Simulation summary

Formula	Space group	Case	Functional	Remark	Result
BN	F-43m	N on B's site, charge +2, atom: B with 4 N at 1.54 to 1.63 Å, 2.6 Å from the defect	PBEsol ΔSCF on r2SCAN geometries	such values missed their lab check, which had only other elements	core-level B 1s binding-energy shift (relative to the perfect crystal) 1.57 eV
NiI2 adsorbed on Ni(111)	-	-	rev-vdW-DF2	-	shortest bond from adsorbate Ni to surface Ni 2.37 Å; shortest bond from adsorbate I to surface Ni 2.60 Å; longest Ni-I bond length within the adsorbate 2.49 Å